| crystal | case | theory | remark | result |
|---|---|---|---|---|
| an isolated pair of neutral Cr and Ba atoms | lowest electronic state found, classical scattering by the repulsive part of the potential, by centre-of-mass energy | scalar-relativistic MP2 | not checked against measurements; less sure, as one determinant describes the pair poorly; far from CCSD(T), as second order isn't enough | transport cross section at 100 eV 4.42 Å²; transport cross section at 300 eV 2.78 Å²; transport cross section at 1000 eV 1.50 Å²; transport cross section at 3000 eV 0.785 Å² |
| free pair of neutral argon and gallium atoms | lowest electronic state found, classical scattering, repulsive part of the potential, vs. center-of-mass energy | scalar-relativistic r²SCAN | not checked against measurements | transport cross section at 100 eV 3.58 Å²; transport cross section at 300 eV 2.03 Å²; transport cross section at 1000 eV 1.03 Å²; transport cross section at 3000 eV 0.500 Å² |
| free pair of neutral oxygen and cesium atoms | lowest electronic state found, classical scattering, repulsive part of the potential, vs. center-of-mass energy | scalar-relativistic CCSD(T) | not checked against measurements | transport cross section at 100 eV 3.18 Å²; transport cross section at 300 eV 1.94 Å²; transport cross section at 1000 eV 0.937 Å²; transport cross section at 3000 eV 0.429 Å² |
| an isolated pair of neutral Xe atoms | lowest electronic state found, classical scattering by the repulsive part of the potential, by centre-of-mass energy | scalar-relativistic Hartree-Fock | the same calculation in r2SCAN missed its lab check on noble gases' repulsion below 80 eV | transport cross section at 100 eV 7.21 Å²; transport cross section at 300 eV 4.21 Å²; transport cross section at 1000 eV 2.25 Å²; transport cross section at 3000 eV 1.17 Å² |
| free pair of neutral rhodium and silver atoms | lowest electronic state found, classical scattering, repulsive part of the potential, vs. center-of-mass energy | scalar-relativistic LDA | not checked against measurements | transport cross section at 100 eV 4.90 Å²; transport cross section at 300 eV 3.17 Å²; transport cross section at 1000 eV 1.83 Å²; transport cross section at 3000 eV 1.01 Å² |
| an isolated pair of neutral F and Fe atoms | lowest electronic state found, classical scattering by the repulsive part of the potential, by centre-of-mass energy | scalar-relativistic ωB97M-V | not checked against measurements | transport cross section at 100 eV 2.20 Å²; transport cross section at 300 eV 1.24 Å²; transport cross section at 1000 eV 0.620 Å²; transport cross section at 3000 eV 0.277 Å² |
| free pair of neutral chlorine and technetium atoms | lowest electronic state found, classical scattering, repulsive part of the potential, vs. center-of-mass energy | scalar-relativistic r²SCAN | not checked against measurements | transport cross section at 100 eV 3.82 Å²; transport cross section at 300 eV 2.37 Å²; transport cross section at 1000 eV 1.23 Å²; transport cross section at 3000 eV 0.594 Å² |
| free pair of neutral argon and thallium atoms | lowest electronic state found, classical scattering, repulsive part of the potential, vs. center-of-mass energy | scalar-relativistic CCSD(T) | not checked against measurements | transport cross section at 100 eV 4.79 Å²; transport cross section at 300 eV 2.87 Å²; transport cross section at 1000 eV 1.55 Å² |
| free pair of neutral sulfur and bromine atoms | lowest electronic state found, classical scattering, repulsive part of the potential, vs. center-of-mass energy | scalar-relativistic MP2 | not checked against measurements | transport cross section at 100 eV 3.81 Å²; transport cross section at 300 eV 2.22 Å²; transport cross section at 1000 eV 1.08 Å² |
| free pair of neutral beryllium and nickel atoms | lowest electronic state found, classical scattering, repulsive part of the potential, vs. center-of-mass energy | scalar-relativistic ωB97M-V | not checked against measurements | transport cross section at 100 eV 1.62 Å²; transport cross section at 300 eV 0.889 Å²; transport cross section at 1000 eV 0.375 Å²; transport cross section at 3000 eV 0.150 Å² |
| free pair of neutral phosphorus and lanthanum atoms | lowest electronic state found, classical scattering, repulsive part of the potential, vs. center-of-mass energy | scalar-relativistic CCSD(T) | not checked against measurements; less sure, as one determinant describes the pair poorly | transport cross section at 100 eV 4.67 Å²; transport cross section at 300 eV 2.74 Å²; transport cross section at 1000 eV 1.33 Å² |
| free pair of neutral fluorine and xenon atoms | lowest electronic state found, classical scattering, repulsive part of the potential, vs. center-of-mass energy | scalar-relativistic MP2 | not checked against measurements | transport cross section at 100 eV 3.31 Å²; transport cross section at 300 eV 2.04 Å²; transport cross section at 1000 eV 0.993 Å²; transport cross section at 3000 eV 0.461 Å² |
| free pair of neutral lithium and mercury atoms | lowest electronic state found, classical scattering, repulsive part of the potential, vs. center-of-mass energy | scalar-relativistic Hartree-Fock | not checked against measurements | transport cross section at 100 eV 2.37 Å²; transport cross section at 300 eV 1.24 Å²; transport cross section at 1000 eV 0.554 Å²; transport cross section at 3000 eV 0.234 Å² |
| free pair of neutral silicon and lanthanum atoms | lowest electronic state found, classical scattering, repulsive part of the potential, vs. center-of-mass energy | scalar-relativistic MP2 | not checked against measurements; less sure, as one determinant describes the pair poorly | transport cross section at 100 eV 4.61 Å²; transport cross section at 300 eV 2.64 Å² |
| free pair of neutral lutetium and hafnium atoms | lowest electronic state found, classical scattering, repulsive part of the potential, vs. center-of-mass energy | scalar-relativistic LDA | not checked against measurements | transport cross section at 100 eV 4.99 Å²; transport cross section at 300 eV 3.36 Å²; transport cross section at 1000 eV 2.05 Å²; transport cross section at 3000 eV 1.22 Å² |
| free pair of neutral zinc and germanium atoms | lowest electronic state found, classical scattering, repulsive part of the potential, vs. center-of-mass energy | scalar-relativistic MP2 | not checked against measurements | transport cross section at 100 eV 3.63 Å²; transport cross section at 300 eV 2.33 Å² |
| free pair of neutral silicon and gallium atoms | lowest electronic state found, classical scattering, repulsive part of the potential, vs. center-of-mass energy | scalar-relativistic r²SCAN | not checked against measurements | transport cross section at 100 eV 3.06 Å²; transport cross section at 300 eV 1.80 Å²; transport cross section at 1000 eV 0.920 Å²; transport cross section at 3000 eV 0.426 Å² |
| pair of neutral Li atoms in vacuum | lowest electronic state found, classical scattering, repulsive part of the potential, vs. center-of-mass energy | scalar-relativistic ωB97M-V | not checked against measurements | transport cross section at 100 eV 0.602 Å²; transport cross section at 300 eV 0.211 Å²; transport cross section at 1000 eV 0.0489 Å² |
| free pair of neutral chromium and zirconium atoms | lowest electronic state found, classical scattering, repulsive part of the potential, vs. center-of-mass energy | scalar-relativistic MP2 | not checked against measurements; less sure, as one determinant describes the pair poorly; far from CCSD(T), as second order isn't enough | transport cross section at 100 eV 3.56 Å²; transport cross section at 300 eV 2.35 Å²; transport cross section at 1000 eV 1.33 Å²; transport cross section at 3000 eV 0.674 Å² |
| an isolated pair of neutral C and Tc atoms | lowest electronic state found, classical scattering by the repulsive part of the potential, by centre-of-mass energy | scalar-relativistic MP2 | not checked against measurements | transport cross section at 100 eV 2.35 Å²; transport cross section at 300 eV 1.44 Å²; transport cross section at 1000 eV 0.681 Å²; transport cross section at 3000 eV 0.300 Å² |
| free pair of neutral barium and gold atoms | lowest electronic state found, classical scattering, repulsive part of the potential, vs. center-of-mass energy | scalar-relativistic Hartree-Fock | not checked against measurements | transport cross section at 100 eV 5.93 Å²; transport cross section at 300 eV 3.93 Å²; transport cross section at 1000 eV 2.32 Å²; transport cross section at 3000 eV 1.30 Å² |
| an isolated pair of neutral S and Ge atoms | lowest electronic state found, classical scattering by the repulsive part of the potential, by centre-of-mass energy | scalar-relativistic MP2 | not checked against measurements | transport cross section at 100 eV 3.35 Å²; transport cross section at 300 eV 1.95 Å²; transport cross section at 1000 eV 1.01 Å²; transport cross section at 3000 eV 0.476 Å² |
| an isolated pair of neutral Co and Tl atoms | lowest electronic state found, classical scattering by the repulsive part of the potential, by centre-of-mass energy | scalar-relativistic CCSD(T) | not checked against measurements; less sure, as one determinant describes the pair poorly | transport cross section at 100 eV 4.73 Å²; transport cross section at 300 eV 2.98 Å² |
| free pair of neutral germanium and krypton atoms | lowest electronic state found, classical scattering, repulsive part of the potential, vs. center-of-mass energy | scalar-relativistic MP2 | not checked against measurements | transport cross section at 100 eV 4.32 Å²; transport cross section at 300 eV 2.58 Å²; transport cross section at 1000 eV 1.41 Å²; transport cross section at 3000 eV 0.738 Å² |